SiMe3(OMe) adsorbed on Mo(110), with half a layer of O in threefold hollows (2×1) (molecularly adsorbed at 0.89 per nm²) was studied in r2SCAN+rVV10 (remark: at best metastable, as a reacted form is lower in r2SCAN+rVV10), where its shortest O-Mo bond length between adsorbate and surface equals 2.47 angstrom, its largest change in Si-O bond length on adsorption equals 0.076 angstrom, its largest change in C-O bond length on adsorption equals 0.031 angstrom and its largest change in C-H bond length on adsorption equals 0.012 angstrom.